We ran r2SCAN on Nb2V3W6 (C2/m) and found that its ρλ product along the least favorable axis is 15.0 ×10⁻¹⁶ Ω m².
We ran r2SCAN on the Ru-Al compound Ru<sub>5</sub>Al<sub>6</sub> (Immm) and found that its ρλ product along the least favorable axis is 17.0 ×10⁻¹⁶ Ω m².
We ran r2SCAN on the Ba-Sr-Rh-In compound BaSr<sub>2</sub>RhIn (P4/mmm) and found that its ρλ product along the least favorable axis is 36.9 ×10⁻¹⁶ Ω m² and its transport spin polarisation is -9 %.
We ran r2SCAN on the Fe-Co compound Fe<sub>7</sub>Co (C2/m) and found that its ρλ product along the least favorable axis is 10.6 ×10⁻¹⁶ Ω m² and its transport spin polarisation is 59 %.
When strontium nickel silicide (SrNiSi<sub>2</sub>) (R-3m) is calculated with r2SCAN, the ρλ product along the least favorable axis is 28.8 ×10⁻¹⁶ Ω m².
When the Ba-Ir-In-Sn compound Ba<sub>2</sub>Ir<sub>3</sub>InSn<sub>4</sub> (P-4m2) is calculated with r2SCAN, the ρλ product along the least favorable axis is 40.5 ×10⁻¹⁶ Ω m².
We ran r2SCAN on yttrium palladium copper phosphide (Y<sub>2</sub>Pd<sub>4</sub>CuP<sub>3</sub>) (P-4m2) and found that its ρλ product along the least favorable axis is 39.4 ×10⁻¹⁶ Ω m².
When the Zr-Ta-Ag compound Zr<sub>2</sub>TaAg (Pmmm) is calculated with r2SCAN, the ρλ product along the least favorable axis is 17.5 ×10⁻¹⁶ Ω m².
We ran r2SCAN on the Co-Rh-Al compound Co<sub>5</sub>RhAl<sub>6</sub> (Cmmm) and found that its ρλ product along the least favorable axis is 34.2 ×10⁻¹⁶ Ω m².
When the V-Ru-Pt compound V<sub>4</sub>Ru<sub>4</sub>Pt<sub>5</sub> (I4/m) is calculated with r2SCAN, the ρλ product along the least favorable axis is 16.0 ×10⁻¹⁶ Ω m² and the transport spin polarisation is 34 %.
When magnesium palladium antimonide (MgPd<sub>2</sub>Sb<sub>2</sub>) (Pmmn) is calculated with r2SCAN, the ρλ product along the least favorable axis is 20.1 ×10⁻¹⁶ Ω m².
We ran r2SCAN+rVV10 on BiThTe (P4/nmm) and found that its ρλ product along the least favorable axis is 107 ×10⁻¹⁶ Ω m².
We ran r2SCAN on La4Ga2O (I4/mmm) and found that its ρλ product along the least favorable axis is 34.9 ×10⁻¹⁶ Ω m².
When Hf2CAs (R3m) is calculated with r2SCAN, the ρλ product along the least favorable axis is 23.4 ×10⁻¹⁶ Ω m².
We ran r2SCAN on scandium vanadium carbide (Sc<sub>2</sub>VC<sub>2</sub>) (C2/c) and found that its ρλ product along the least favorable axis is 28.2 ×10⁻¹⁶ Ω m².
We ran r2SCAN+rVV10 on Ra3PI2 (C2/m) and found that its ρλ product along the least favorable axis is 42.5 ×10⁻¹⁶ Ω m².
When CaMnAl4 (Pmma) is calculated with r2SCAN, the ρλ product along the least favorable axis is 24.3 ×10⁻¹⁶ Ω m² and the transport spin polarisation is 17 %.
When NbBS (P-3m1) is calculated with r2SCAN+rVV10, the ρλ product along the least favorable axis is 576 ×10⁻¹⁶ Ω m².
When platinum hafnium germanide (Pt<sub>2</sub>HfGe) (Cmcm) is calculated with r2SCAN, the ρλ product along the least favorable axis is 34.4 ×10⁻¹⁶ Ω m².
When the Hf-In compound Hf<sub>8</sub>In (I4/mmm) is calculated with r2SCAN, the ρλ product along the least favorable axis is 19.3 ×10⁻¹⁶ Ω m².
We ran r2SCAN+rVV10 on IrAsTe<sub>4</sub> (P2/m) and found that its ρλ product along the least favorable axis is 22.7 ×10⁻¹⁶ Ω m².
When MnRh2 (Pnma) is calculated with r2SCAN, the ρλ product along the least favorable axis is 25.7 ×10⁻¹⁶ Ω m².
We ran r2SCAN on the Y-Ir-Zn compound Y<sub>6</sub>IrZn<sub>5</sub> (Cmmm) and found that its ρλ product along the least favorable axis is 23.8 ×10⁻¹⁶ Ω m².
We ran r2SCAN on the Ni-Ag-Zn compound NiAgZn<sub>2</sub> (P4/mmm) and found that its ρλ product along the least favorable axis is 9.70 ×10⁻¹⁶ Ω m² and its transport spin polarisation is 16 %.